- Ta-Cu-Al compound TaCu2Al [P4/mmm, tetragonal], (110) surface plane, d_slab = 6.1 Å: DFT (r2SCAN) work function 4.43 eV
- (010) iron diantimonide surface [Pnnm, orthorhombic], d_slab = 6.4 Å: DFT-PBEsol work function 4.68 eV
- Ta-Au compound Ta2Au [Fmmm, orthorhombic], (100) surface plane, d_slab = 9.1 Å: DFT (r2SCAN) work function 4.02 eV
- Ti-Ir-Al compound TiIrAl2 [I-4m2, tetragonal], (100) surface plane, d_slab = 9.7 Å: r2SCAN+SOC work function 4.39 eV
- Sc-Cu-Al compound Sc3Cu2Al [P4/mmm, tetragonal], (101) surface plane, d_slab = 9.2 Å: DFT-PBEsol work function 3.62 eV
- calcium niobium boride (CaNbB4) [P6/mmm, hexagonal], (11-20) surface plane, d_slab = 6.2 Å: DFT (r2SCAN) work function 3.59 eV
- Ba-Rh-Zn compound BaRh2Zn [R3m, rhombohedral], (11-20) surface plane, d_slab = 6.6 Å: HISS+SOC work function 2.86 eV
- Y3FeAg [P21/m], (010) surface, 3.8 Å film: SG4 work function 2.81 eV
- sodium rhenium fluoride (NaReF6) [Fm-3m, cubic], (001) surface plane, d_slab = 4.2 Å: DFT (LDA) work function 5.73 eV
- Ti4NbGa3 [I4/mcm], (101) surface, 11.2 Å film: r2SCAN+D3(BJ)-ATM work function 3.96 eV
- nickel gold tin antimonide (NiAuSnSb), thin (11-20)-oriented layer, roughly 10 angstroms thick, using the ordered phase's crystallographic axes: DFT (LDA) work function 4.80 eV
- Sr-Rh-Ag compound Sr4RhAg [C2/c, monoclinic], (001) surface plane, d_slab = 11.5 Å: DFT-PBEsol work function 2.50 eV
- Nb-Co-Cu compound Nb2Co3Cu [Ama2, orthorhombic], (010) surface plane, d_slab = 12.3 Å: DFT-PBEsol work function 4.31 eV
- bismuth selenide (Bi5Se8) [F-43m, cubic], (001) surface plane, d_slab = 6.0 Å: DFT (LDA) work function 5.14 eV
- Sc3SiN [P4/mbm], (100) surface, 9.1 Å film: hybrid DFT (HSE06) work function 2.40 eV
- (010) lithium ozonide surface [Imm2, orthorhombic], d_slab = 12.4 Å: optB88-vdW work function 6.67 eV
- strontium magnesium gallium germanide (SrMgGaGe2) [I-4m2, tetragonal], (100) surface plane, d_slab = 4.3 Å: HSE12s work function 3.47 eV
- Hf-Cu-Zn compound HfCuZn [P-6m2, hexagonal], (11-20) surface plane, d_slab = 6.4 Å: hybrid DFT (HSE06) work function 4.37 eV
- Mn-Ru-Sn compound MnRu2Sn [Fm-3m, cubic], (110) surface plane, d_slab = 8.7 Å: r2SCAN+rVV10 (remark: not the ground state) work function 4.58 eV
- Ti-Pt compound Ti2Pt3 [Cmcm, orthorhombic], (010) surface plane, d_slab = 9.5 Å: vdW-DF3-opt2 work function 4.84 eV
- Sc3Ru2Ir [P-3m1], (10-10) surface, 7.8 Å film: MS-PBEl work function 3.59 eV
- indium sulfide (In5S7) [C2/m, monoclinic], (110) surface plane, d_slab = 3.6 Å: DFT (r2SCAN) work function 5.00 eV
- titanium iridium oxide (Ti2IrO5) [C2/m, monoclinic], (100) surface plane, d_slab = 9.6 Å: vdW-DF2 work function 5.96 eV
- Cu-Al compound CuAl5 [P4/mmm, tetragonal], (101) surface plane, d_slab = 10.9 Å: hybrid DFT (HSE06) work function 4.15 eV